Calculated properties

| Compound | Space group | System | Theory | Remark | Result |
|---|---|---|---|---|---|
| bare Ag(111) substrate | - | ordered monolayer of the phosphonic acid C11H25O3P (R-PO(OH)2 → RPO3H* + ½ H2, R = undecyl), Γ = 4.63 molecules nm⁻², 1/cell | optB88-vdW on rev-vdW-DF2 geometries | not checked against measurements; noisy by about 0.05 eV | surface work function prior to functionalisation 4.80 eV |
| amorphous In-Ga oxide (In:Ga = 1:1) | - | In atom (bonded to 5 O; 3.62 Å from the defect) at interstitial H (charge +1; as a hydroxyl; nearest metals Ga at 2.5 Å, In at 2.6 Å, Ga at 2.6 Å, Ga at 2.7 Å and In at 2.8 Å) | r2SCAN | not checked against measurements; a learned potential made the glass; includes a lasting rearrangement of the glass; without the cell's charged background, about 0.2 eV higher per unit of positive charge; with the core hole its sign may differ | initial-state ΔBE(In 1s) vs. the In mean in the defect-free film 0.46 eV; ΔEB(In 1s, initial state) with respect to the same site in the defect-free cell 0.04 eV |
| dissociation of adsorbed SiHF2 into adsorbed SiF2 and H on the Si/Ti-terminated Ti5Si3(0001) surface | - | - | harmonic transition-state theory on optB88-vdW//rev-vdW-DF2 | the same calculation in rev-vdW-DF2 missed its lab check on barriers; the program warned about an electronic state | log10 of the forward rate constant in s⁻¹ at 200 °C 9.7; log10 of the forward rate constant in s⁻¹ at 300 °C 10.3; log10 of the forward rate constant in s⁻¹ at 400 °C 10.7; log10 of the reverse reaction rate per site in s⁻¹ at unit coverages and 300 °C 3.4 |
| the reaction Si3H8* + Br* → SiH3SiH2SiH2* + HBr* on Si-terminated HfSi(210) (axes b < c < a) | - | - | harmonic transition-state theory on rev-vdW-DF2 | this method missed its lab check on barriers; an adsorbate has partly split; close to its periodic image, so may depend on the cell's size; a much lower path may exist; the path's real top is probably higher; only an estimate, as no saddle converged | log10(kf/s⁻¹) at 200 °C, per site at unit coverages -13.2; log10(kf/s⁻¹) at 300 °C, per site at unit coverages -8.3; log10(kf/s⁻¹) at 400 °C, per site at unit coverages -4.9; log10 of the reverse reaction rate per site in s⁻¹ at unit coverages and 300 °C 2.2 |
| gaseous Hf(tBu)(OMe)3 | - | name: (tert-butyl)trimethoxohafnium | binary-encounter-Bethe (BEB) theory on G0W0 levels//ωB97X-D3(BJ) | not checked against measurements | ionization rate constant Kiz for Maxwellian electrons at Te = 2 eV 9.5e-16 m³/s; ionization rate constant Kiz for Maxwellian electrons at Te = 3 eV 7e-15 m³/s; ionization rate constant Kiz for Maxwellian electrons at Te = 5 eV 4.4e-14 m³/s; ionization rate constant Kiz for Maxwellian electrons at Te = 10 eV 2.2e-13 m³/s |
| aqueous hydrolysis of the silicon model compound SiH(SiH3)2-SiH3 at the Si-Si bond | - | associative mechanism, in pure water, 6 extra water molecules treated explicitly | r2SCAN-D4/SMD//B3LYP-D4 | this method missed its lab check; in ωB97M-V/SMD it lies below a neighboring minimum, so is no barrier from that side | Gibbs activation energy ΔG‡ of TS1 measured from the separate reactants (2 H transfers with formation of the Si-O bond, 25 °C) 95.7 kJ mol⁻¹ |
| amorphous In-Zn oxide (In:Zn = 1:5) | - | Zn atom (bonded to 4 O; 3.04 Å from the defect) at interstitial H (charge -1; as a hydroxyl; nearest metals Zn at 2.3 Å, Zn at 2.5 Å, Zn at 2.5 Å, Zn at 2.5 Å and In at 2.8 Å) | r2SCAN | such values missed their lab check; a learned potential made the glass; it may ionize in a larger cell; metals trap two of the electrons, and in HSE06 such forms are almost never as stable as charge +1; includes a lasting rearrangement of the glass | ⁶⁷Zn C_Q 14.6 MHz; EFG asymmetry parameter η 0.46 |
| a-InGaZnO (In:Ga:Zn = 5:1:3) | - | In atom (bonded to 5 O; 3.57 Å from the defect) at interstitial H (charge -1; as a hydroxyl; nearest metals Zn at 2.6 Å, In at 2.6 Å, Ga at 2.6 Å, Zn at 2.6 Å and Ga at 2.7 Å) | HSE06 on r2SCAN geometries | such values missed their lab check, which had only other elements; a learned potential made the glass; it may ionize in a larger cell; metals trap two of the electrons, and in HSE06 such forms are almost never as stable as charge +1; includes a lasting rearrangement of the glass; the sign means little, as η is near 1 | nuclear quadrupole interaction constant C_Q(¹¹⁵In) -236 MHz |
| H interstitial near the Ge(001) interface with Al2O3 | - | 0.5 Å into the amorphous Al2O3 from interface 2, the lower (001) face of Ge against Al2O3, bonded to 1 O at charge +1, bonded to 1 O at charge -1 | HSE06 | one site in one model; one charge is only metastable; the H stays a proton, with its electrons on the stack's own atoms; not converged with the cell's size; this method missed its lab check | trap energy ET − EV for the 0/-1 transition, referenced to the Ge valence band -0.57 eV; CTL (0/-1) depth below the Ge CBM 1.23 eV; (0/-1) charge transition level above the VBM of amorphous Al2O3 1.69 eV; separation between the amorphous Al2O3 conduction-band edge and the 0/-1 trap level, EC − Et 3.75 eV |
| neutral Cl atom loss from gas-phase SbCl3(thf) on electron-impact ionization, e⁻ + SbCl3(thf) → SbCl2(thf)⁺ + Cl + 2 e⁻ | - | thf: tetrahydrofuran | B2GP-PLYP-D3(BJ)//ωB97X-D3(BJ) | not checked against measurements | thermochemical threshold Eth(0 K) 9.73 eV |
| ClF3 on Si(110) terminated by one H atom per surface Si atom | - | coverage 0.80 per nm², reacted: split into Cl (on Si) and 3 × F (on Si), 3 Cl-F bonds opened | ωB97M-V//r2SCAN+rVV10 | not checked against measurements; other products may be lower | adsorption energy of the reacted state relative to the gas-phase molecule (negative if exothermic) -11.64 eV |
| oxidation of the Si-Si bond in the silicon cluster model SiH2(SiH3)-SiH3 by H2O2 in aqueous solution | - | multistep oxidation in 1 M etchant with 2 extra explicit solvent waters | ωB97M-V/C-PCM//B3LYP-D4 | this method missed its lab check; the change with temperature is unreliable | base-10 logarithm of the per-bond Eyring rate in s⁻¹ at 80 °C and an etchant concentration of 1 mol L⁻¹ -7.4 |
| GaP | - | gallium-site iridium (Ir_{Ga}) | DD-RSH-CAM | - | Ir–P nearest-neighbour bond length for charge +2 2.26 Å; distance of the Ir atom from the lattice site, charge +2 0.07 Å; Ir–P nearest-neighbour bond length for charge +1 2.27 Å; distance of the Ir atom from the lattice site, charge +1 0.04 Å; Ir–P nearest-neighbour bond length for charge 0 2.26 Å; distance of the Ir atom from the lattice site, charge 0 0.21 Å |
| rutile SnO2 | P4_2/mnm, tetragonal | tin-site cobalt (Co_{Sn}), neutral charge state, 1 unpaired electron, defect concentration 1 × 10²⁰ cm⁻³ | PBEsol (partly with r2SCAN force constants) + T-matrix and Boltzmann transport | the same calculation in r2SCAN missed its lab check; leaves out scattering by the defect's spin or reorientation; sensitive to a small gap between the defect's levels | mean phonon-defect scattering rate at 1.5 THz (force-constant perturbation only) 0.38 ns⁻¹; mean phonon-defect scattering rate at 2 THz (force-constant perturbation only) 1.4 ns⁻¹; mean phonon-defect scattering rate at 3 THz (force-constant perturbation only) 40 ns⁻¹; mean phonon-defect scattering rate at 4 THz (force-constant perturbation only) 47 ns⁻¹; mean phonon-defect scattering rate at 6 THz (force-constant perturbation only) 54 ns⁻¹; mean phonon-defect scattering rate at 8 THz (force-constant perturbation only) 84 ns⁻¹ |
| fluorinated m-HfO2(-111) slab with 18.3 F atoms per nm² of surface | - | surface Hf atom (bonded to 3 O and 4 F, and to F of the adsorbate; 2.2 Å below the adsorbate-free surface's top heavy atom) beside intact adsorbed MoF6, adsorbed at a surface density of 0.76 × 10¹⁴ per cm² | PBEsol ΔSCF on r2SCAN+rVV10 geometries | its lab check passed, but had no case like this; the surface is metastable, as it has a lower form; its calibration, in a metal, may not carry over; a bond of the surface opens; less sure for a transition metal in a compound | Hf 4f7/2 core ionization energy (relative to the vacuum level of the surface with no adsorbate, calibrated using one experimental peak) 24.33 eV |
| trigonal Si3N4 | P31c, trigonal | α-Si3N4 prototype, [0001] shear on (11-20), all other stresses held at zero | PBEsol | not checked against measurements; the indices depend on the axes' setting, which may be turned 180° about c from the usual one | engineering shear strain γm corresponding to the stress maximum 28 % |
| bixbyite In2O3 | Ia-3, cubic | indium-site gold (Au_{In}), charge +1, spin 1/2, on the In site with 6 O at a mean 2.18 Å, about Ci symmetry, nucleus: O with 3 In at 2.13 to 2.20 Å and 1 Au at 2.27 Å, 2.27 Å from the atom with the most spin, mean of 2 alike | DD-PBE0 on HSE06 geometries | this charge is never the stable one | isotropic ¹⁷O HFCC -80.5 MHz; anisotropic part b of the ¹⁷O hyperfine interaction (A∥ = a_iso + 2b) -39.2 MHz; ¹⁷O quadrupolar coupling constant CQ -3.31 MHz; Voronoi spin population of the atom 0.242 electrons |
| Q³ α-cristobalite SiO2(101) surface (4.9 SiOH nm⁻²) | - | band of the O-H stretch of hydrogen-bonded OH bonded to Si (one mode per cell) at the reacting site before the step O-Ru(EtCp)* + N2H4 → O-Ru(NHNH2)* + EtCpH (earlier: Ru(EtCp)(dmpd) binds at O-H and loses dmpd as Hdmpd; dmpd = 2,4-dimethylpentadienyl), slab model with a cell area of 1.6 nm² | r2SCAN+rVV10 | such values missed their lab check in r2SCAN+rVV10 | harmonic frequency 3520 cm⁻¹; harmonic frequency ω of the deuterated analog (D for H) 2566 cm⁻¹ |
| *CH2CHCC + *O → *CHCHCC + *OH on Rh(100) | - | - | optB88-vdW//rev-vdW-DF2 | not checked against measurements | reaction energy with each species adsorbed separately -0.08 eV |
| the reaction HCOOH* → COOH* + H* on Ir(111) precovered with 2.9 CH2CHCH2 per nm² | - | 1.03 nm² cell | r2SCAN+rVV10//rev-vdW-DF2 | the same calculation in rev-vdW-DF2 missed its lab check on clean surfaces' barriers; any barrier to entering the layer is left out | apparent activation barrier, referenced to the gas-phase reactant -0.16 eV |
| AlH(CH3)2_ad → AlH(CH3)_ad + CH3_ad on F-precovered RuAl(100) (Al-term., 13.0 F_ad/nm²) | - | periodic surface cell of 1.07 square nanometres | harmonic transition-state theory on optB88-vdW//rev-vdW-DF2 | the same calculation in rev-vdW-DF2 missed its lab check on clean surfaces' barriers; the surface itself rearranges; the barrier may be too high, as the path starts above the reactants' lowest state; the saddle has no imaginary mode on a rigid slab; the layer rearranges into a higher form than its reference, and a lower one may exist; the saddle is mainly another motion than the bond's breaking | log10 of the forward rate constant in s⁻¹ at 200 °C -2.6; log10 of the forward rate constant in s⁻¹ at 300 °C -0.3; log10 of the forward rate constant in s⁻¹ at 400 °C 1.4 |
| diffusion of the interstitial O along the coincidence interface of C54 TiSi2(001) with bcc Ta(110) | - | matched at 6:15 surface cells, rotated by 10.7°, Ta strained by 1.6% and 0.2%, with a the shortest axis and c the longest | r2SCAN | this method missed its lab check; an idealized interface; the defect probably lies lower away from the interface | energy barrier to migration along [110] 1.97 eV; Ea for in-plane migration perpendicular to [110] 1.97 eV; lowest-direction migration energy relative to bulk 1.51 eV; migration barrier in the easiest direction minus the bulk's, plus the segregation energy -1.31 eV |
| Ge-Ge bond of the germanium cluster model Ge(GeH3)3-GeH3 undergoing oxidation by H2O2 plus F⁻ in aqueous solution | - | 3 additional explicit water molecules, 1 M preassociated etchant, single-step oxidation | ωB97M-V/C-PCM//B3LYP-D4 | this method missed its lab check; the change with temperature is unreliable; ωB97M-V's barriers for Ge and SiGe are far above those from measured etch rates | log10 of the Eyring rate constant per bond (s⁻¹) at 80 °C and 1 M preassociated etchant -11.7 |
| hydroxylated hexagonal La2O3(0001) (10.0 OH/nm²) | - | surface O atom (bonded to 2 La, and to Si of the adsorbate; accepting an H bond from O; level with the adsorbate-free surface's top heavy atom) beside the adsorbed product of the step O-H* + SiH3(NiPr2) → O-SiH3* + HNiPr2, adsorbed at a surface density of 0.83 × 10¹⁴ per cm² | r2SCAN ΔSCF on r2SCAN+rVV10 geometries | its lab check passed, but had no case like this; one of several forms of this termination; the surface is metastable, as it has a lower form; the product may have lower forms; a little less sure, as it converged slowly | O 1s core ionization energy (relative to the vacuum level of the surface with no adsorbate, calibrated using one experimental peak) 534.19 eV |
| zinc-blende BAs | - | boron-site nickel (Ni_{B}), global-minimum configuration found for each charge state | r2SCAN | not checked against measurements | diagonal component of the isotropic elastic dipole tensor, P11 = P22 = P33 (charge state 0, positive for lattice expansion) 9.0 eV |
| MgO | - | hydrogen–aluminum complex (H_{i}–Al_{Mg}), net charge +1, electron spin 1/2, roughly Cs local symmetry | DD-PBE0 on HSE06 geometries | this charge is never the stable one | spin population summed over all Al atoms 0.00 electrons; spin population summed over all H atoms 0.52 electrons; spin population summed over all Mg atoms 0.01 electrons; spin population summed over all O atoms 0.46 electrons |
| the reaction Ni(Me-amd)2(g) + 4 (CH3)2NNH2(g) → Ni(s) + 2 C2H2(g) + 12 HCN(g) + 17 H2(g) | - | Me-amd: N,N'-dimethylacetamidinate | RPBE//rev-vdW-DF2 | this method missed its lab check, putting depositions too far uphill | electronic energy of reaction 19.74 eV; Gibbs free energy change at 200 °C for gaseous reactants and products each at 1 bar -2.12 eV; Gibbs free energy change at 300 °C for gaseous reactants and products each at 1 bar -5.72 eV; Gibbs free energy change at 400 °C for gaseous reactants and products each at 1 bar -9.36 eV |
| clean (10-10) surface of GaN | - | Cl atom (bonded to Ta) of intact adsorbed TaCl5, adsorbed at a surface density of 1.01 × 10¹⁴ per cm² | r2SCAN on r2SCAN+rVV10 geometries | partly dissociated, with a bond stretched by over 18% | initial-state Bader charge of Cl (no core hole) -0.52 e; q_Bader(Cl) with the core hole (hole charge included) 0.10 e; Bader electron gain ΔN of the adsorbate in response to core ionization (overestimates the transferred charge) 0.41 |
| orthorhombic Sb2Se3 | Pnma | interstitial Pd | r2SCAN+rVV10 with HSE06 band edges | a lower state may be missing; such peaks were too low in GaN | vertical emission energy for radiative hole capture by the -2 state 0.56 eV |
| intermediate in the aqueous cleavage of the Si-Si bond of SiH(SiH3)2-SiH3 (a cluster model of silicon) by HF2⁻ | - | no further explicit waters, etchant at 1 mol/L, direct path with no adduct; at this point: with the bond broken and a new group on the center | B3LYP-D4/C-PCM | - | Si–Si distance to the leaving group 3.685 Å; new Si–F bond length 1.664 Å; angle θ between the newly formed bond and the bond to the leaving group (LG) 169 deg |
| amorphous ternary oxide containing gallium and zinc in a mole ratio of 1 to 2 | - | Zn atom (bonded to 3 O and 1 H; to 4 O without the defect; 1.70 Å from the defect) at interstitial H (charge -1; as H on metal; nearest metals Zn at 1.7 Å, Zn at 1.7 Å, Zn at 2.6 Å, Ga at 2.7 Å and Zn at 2.7 Å) | LAK on r2SCAN geometries | such values missed their lab check; a learned potential made the glass; usually not the lowest form at this charge | ⁶⁷Zn C_Q 19.2 MHz |
| [WF2(OH)2(H2O)2] in water | - | S = 1 state in an octahedral environment | B3LYP-D4/C-PCM with 12 explicit outer waters | - | mean distance from tungsten to the coordinated fluorine atoms 2.013 Å; mean W–O(hydroxido) bond length 1.958 Å; average W–Ow bond distance 2.173 Å; number of H-bonds donated to outer-shell waters 6; number of solute–outer water hydrogen bonds with the solute as acceptor 5 |